1. cubic Ca<sub>2</sub>Sn: DFT (LDA) G<sub>VRH</sub> 22.57 GPa, Hill-averaged Young's modulus 55.77 GPa, elastic modulus C<sub>11</sub> 71.35 GPa, elastic modulus C<sub>12</sub> 17.05 GPa, elastic modulus C<sub>44</sub> 19.94 GPa
2. Cd<sub>3</sub>Zn<sub>3</sub>C<sub>2</sub>Te<sub>2</sub> [Cmm2]: PET-OMAD-S (machine-learned potential) G<sub>VRH</sub> 18.56 GPa, Hill-averaged Young's modulus 51.13 GPa
3. diamond-cubic Ge [Fd-3m]: DFT (LDA) G<sub>VRH</sub> 55.03 GPa, Hill-averaged Young's modulus 131.8 GPa, elastic modulus C<sub>11</sub> 127.6 GPa, elastic modulus C<sub>12</sub> 45.06 GPa, elastic modulus C<sub>44</sub> 66.71 GPa [experiment: shear modulus 54.8 GPa, Young's modulus 132 GPa, C11 124 GPa (diamond, 298 K, ultrasound), C12 48.26 GPa (diamond, single crystal, 298 K), C44 67 GPa (single crystal, 293 K, ultrasonic)]
4. Al5PAs4 [R3m]: PET-MAD-S 1.6 (machine-learned potential) G<sub>VRH</sub> 41.04 GPa, Hill-averaged Young's modulus 103.0 GPa, ν<sub>H</sub> 0.255, theoretical Vickers hardness (H<sub>v</sub>, empirical model) 6.197 GPa, longitudinal wave speed c<sub>L</sub> in a polycrystal 6.016 km/s, transverse sound velocity v<sub>t</sub> of the polycrystalline aggregate 3.450 km/s
5. Cd<sub>7</sub>HgS<sub>8</sub> [Cm]: Stillinger-Weber (force field) G<sub>VRH</sub> 39.23 GPa, Hill-averaged Young's modulus 97.17 GPa
6. LiInO2 [R-3m]: DFT-PBEsol G<sub>VRH</sub> 48.45 GPa, Hill-averaged Young's modulus 125.5 GPa, elastic modulus C<sub>11</sub> 239.5 GPa, elastic modulus C<sub>12</sub> 83.96 GPa, elastic modulus C<sub>13</sub> 42.48 GPa
7. NaAgIn<sub>2</sub>S<sub>4</sub> [C2/m]: PET-MAD-S 1.6+D3(BJ) (machine-learned potential) G<sub>VRH</sub> 21.40 GPa, Hill-averaged Young's modulus 57.66 GPa, ν<sub>H</sub> 0.347, longitudinal wave speed c<sub>L</sub> in a polycrystal 4.277 km/s, transverse sound velocity v<sub>t</sub> of the polycrystalline aggregate 2.068 km/s, θ<sub>D</sub> from elastic constants 253.8 K
8. Si: DFT-PBEsol G<sub>VRH</sub> 61.61 GPa, Hill-averaged Young's modulus 151.6 GPa, elastic modulus C<sub>11</sub> 156.4 GPa, elastic modulus C<sub>12</sub> 62.37 GPa, elastic modulus C<sub>44</sub> 73.83 GPa [experiment: shear modulus 66.6 GPa (isotropic aggregate from single-crystal elastic data), Young's modulus 170 GPa, C11 166 GPa (cubic, single crystal, 298 K), C12 65.23 GPa (single crystal, 298 K), C44 79.56 GPa (cubic, single crystal)]